Computed values

Zr2Ag (space group I4/mmm) by DFT (LDA) -> lowest optical phonon at the zone centre (negative if imaginary) 122.5 cm⁻¹
AgMgAuSn (space group F-43m) by PET-MAD-S 1.6 (machine-learned potential) -> lowest optical phonon at the zone centre (negative if imaginary) 46.88 cm⁻¹
TaYB4 (space group Pmmm) by PET-OMAD-S (machine-learned potential) -> lowest optical phonon at the zone centre (negative if imaginary) 181.9 cm⁻¹
ordered Sc0.5Al0.5N (space group P3m1) by DFT-PBE -> lowest optical phonon at the zone centre (negative if imaginary) 202.9 cm⁻¹, mean electronic relative permittivity 5.858
ordered Si0.5Ge0.5 (space group Pmma) by GFN1-xTB (tight binding) -> lowest optical phonon at the zone centre (negative if imaginary) 83.40 cm⁻¹
Co2Hf (space group Fd-3m) by PET-OMAD-S (machine-learned potential) -> lowest optical phonon at the zone centre (negative if imaginary) 108.4 cm⁻¹
pyrite iridium oxide, -1% biaxial strain in the (111) plane by PET-OMat-S (machine-learned potential) -> lowest optical phonon at the zone centre (negative if imaginary) 187.2 cm⁻¹
cubic CsPbCl3 (space group Pm-3m) by SevenNet-0 (machine-learned potential) -> lowest optical phonon at the zone centre (negative if imaginary) 20.59 cm⁻¹
ordered Ge0.5Si0.5O2 (space group Cmmm), at 8 GPa by DFT-PBE -> lowest optical phonon at the zone centre (negative if imaginary) 173.9 cm⁻¹, mean electronic relative permittivity 3.846, long-wavelength refractive index (mean over directions) 1.961
MoSi2-type Ni2Ta, +0.75% biaxial strain in the (100) plane by EAM (force field) -> lowest optical phonon at the zone centre (negative if imaginary) 167.1 cm⁻¹
TiZr2C (space group P6_3/mmc) by SevenNet-0 (machine-learned potential) -> lowest optical phonon at the zone centre (negative if imaginary) 30.10 cm⁻¹
SiO2 (space group I41/amd) by DFT-PBE -> lowest optical phonon at the zone centre (negative if imaginary) 332.6 cm⁻¹, mean electronic relative permittivity 3.256, long-wavelength refractive index (mean over directions) 1.804, birefringence (extraordinary less ordinary index) 0.017; vs measured: SiO2 (amorphous): electronic permittivity 2.15 (high-frequency dielectric constant), refractive index 1.46 (infrared); SiO2 (phase not stated): size of the birefringence 0.009